Simulation summary

GGA-PBEsol predicts that the (110) surface of CrTiN2 (space group P4/mmm) (8.3 Å film) has a D(E) averaged from about 0.2 eV below to about 0.2 eV above EF of 0.447 states/eV per atom, a spin polarisation near the Fermi level of 27.46 % and a largest local magnetic moment (spin contribution) of 2.555 μB.
GGA-PBE gives a (100)-oriented In3PAsSb surface (space group Imm2, No. 44) (6.5 Å thick film) a calculated band gap of 0.22 eV.
PET-MAD-S 1.6 (machine-learned potential) gives a (11-20)-oriented Li4NCl surface (space group R-3m, No. 166) (7.2 Å thick film) a surface energy of 0.57 J/m².
GGA-PBEsol gives the (100) surface of Ni2GeSi (space group Pmn21) (5.1 Å film) a work function Φ of 4.64 eV.
GGA-PBEsol gives V2CN (space group P4/mmm, No. 123) a D(E) averaged from about 0.2 eV below to about 0.2 eV above EF of 0.668 states/eV per atom and an average band velocity magnitude at EF of 4.550 10⁵ m/s.
GGA-PBE predicts that a phosphorus-on-selenium substitution (P(Se)) (next to 3 Sb) in a sheet of Bi2Sb4Se6Te3 (site fraction 1/12) has an a-axis length of 4.159 Å, a unit-cell edge length b of 11.06 Å, a thickness excluding van der Waals radii of 7.317 Å, an average distance from the dopant site to its 3 nearest neighbors of 2.651 Å and a per-atom area change ΔA/A0 of -0.931 %.
GGA-PBE gives a (11-20)-oriented ZnPtAs2 surface (space group R3m, No. 160) (8.0 Å thick film) a work function Φ of 4.60 eV.
r2SCAN+D3(BJ) predicts that In2SeS (space group Pm, No. 6) has a hole eff. mass (directional harmonic avg.) of 0.285 m_0.
WC predicts that Fe2CoPt (space group Cmcm, No. 63) has a net magnetic moment μ of 1.87 μB/atom.
r²SCAN gives GeSi3O8 (space group C2, No. 5) an a-axis length of 7.053 Å, a unit-cell edge length b of 7.044 Å and a cell length c of 6.922 Å.
GGA-PBEsol predicts that a mercury-on-indium substitution (Hg(In)) in InP (site fraction 1/16) (remark: doubtful: it includes the strain energy of another functional's geometry) has a substitution energy E_sub of 1.25 eV.
mBJ gives a neutral vacant zinc site (Vac(Zn)) in MgZnO2 (space group R-3m, No. 166) (supercell of 28 atoms) a total spin moment ms of the cell of 2 μB and a largest local magnetic moment (spin contribution) of 0.237 μB.